When the point defect Bi_In in InSb-I is calculated with r²SCAN+rVV10, the Bader charge of the Bi atom (defect charge +1) is 0.31 e.
When Bi on Al's site in Al4Sb3As (space group P-43m) (an ordered alloy) is calculated with r²SCAN+rVV10, the Bader charge of the Bi atom (defect charge +2) is 0.30 e, the Bader charge of the Bi atom (defect charge +1) is 0.36 e and the Bader charge of the Bi atom (defect charge 0) is 0.43 e.